crystal  space group  method  remark  magnetic moment per atom [Bohr magnetons per atom]
LaAgSiS$_{4}$  Ama2  r2SCAN+rVV10  -  0.00
LaMgPt  P-62m  DFT (r2SCAN)  -  0.00
K$_{2}$ZnSn  Cmcm  r2SCAN+rVV10  -  0.00
Na$_{4}$BiGaO$_{6}$  C2  hybrid DFT (HSE06)  -  0.00
CaPdAu$_{2}$  P4/mmm  DFT (r2SCAN)  -  0.00
AgAl$_{2}$AsSe$_{2}$  I-4m2  r2SCAN+rVV10  -  0.00
LiGdIrH6  F-43m  DFT (r2SCAN)  the magnetic order is undecided  0.00
LiMgRhSn  F-43m  DFT (r2SCAN)  -  0.00
HgTh$_{2}$N$_{2}$  I4/mmm  DFT (PBE)  -  0.00
LiTaB$_{4}$  P6/mmm  DFT (r2SCAN)  -  0.00
TlSe-type thallium indium sulfide  -  r2SCAN+rVV10  -  0.00
BaSn5  P6/mmm  DFT (r2SCAN)  -  0.00
KBe$_{4}$GeAs$_{2}$  P4mm  DFT (r2SCAN)  -  0.00
Li$_{3}$CrF$_{6}$  Pna2$_{1}$  r2SCAN+U  the magnetic order is undecided  0.00
Sr$_{2}$Sb$_{2}$O$_{2}$Se$_{3}$  C2/c  r2SCAN+rVV10  -  0.00
LiSc2CoC4  Immm  DFT (r2SCAN)  the magnetic order is undecided  0.00
Sr$_{2}$Cu$_{2}$Br  P-6m2  DFT (r2SCAN)  -  0.00
Bi2Sn2Te5  P-3m1  r2SCAN+rVV10  -  0.00
NaLiZnBr$_{4}$  I-4  r2SCAN+rVV10  -  0.00
K2Li2TiSe4  Ibam  DFT (r2SCAN)  -  0.00
Cs2HgS  R3m  r2SCAN+rVV10  -  0.00
CaPd2In  Fm-3m  DFT (r2SCAN)  -  0.00
magnesium indium selenide  I-4  r2SCAN+rVV10  -  0.00
Rb$_{2}$PdS$_{2}$  Immm  r2SCAN+rVV10  -  0.00
As$_{2}$Kr  P6$_{3}$/mmc  r2SCAN+D4  -  0.00
Mg$_{2}$H$_{2}$Te  P-3m1  hybrid DFT (HSE06)  -  0.00
LaThN$_{2}$Br  C2/m  r2SCAN+rVV10  -  0.00
SrSiN$_{2}$  R-3m  DFT (r2SCAN)  -  0.00
gallium(III) fluoride  Pm-3m  DFT (r2SCAN)  -  0.00
Tl2Te3Br  Cmcm  r2SCAN+rVV10  -  0.00
SrCrMoS$_{4}$  Pm  r2SCAN+rVV10  -  0.00
AgAlBe$_{2}$S$_{4}$  #160  DFT (PBEsol)  -  0.00